{"compound": "NiBSe3", "space_group": "C2/m", "system": "at 600 K", "method": "r²SCAN+rVV10", "frequency below which heat is carried (50%) [cm-1]": 56, "frequency below which heat is carried (90%) [cm-1]": 119}
{"compound": "CuLi3O3", "space_group": "P4_2/mnm", "system": "evaluated at temperature T = 300 K", "method": "DFT-r2SCAN", "lattice thermal conductivity [W/(m K)]": 6.0, "isotopically pure lattice thermal conductivity [W/(m K)]": 6.0, "lattice thermal conductivity in 100 nm grains [W/(m K)]": 4.0, "lattice thermal diffusivity [mm²/s]": 1.9, "isochoric heat capacity [MJ/(m³ K)]": 3.10, "heat capacity weighted anharmonic linewidth percent of frequency": 4.7}